Crystal  Symmetry  Method  Remark  ΔH<sub>mix</sub> relative to PbAt<sub>2</sub> (P63mc) and PbI<sub>2</sub> (P63mc) [meV/atom]
PbAtI  No. 8  HSE06 hybrid DFT  doubtful: it includes the strain energy of another functional's geometry  0.451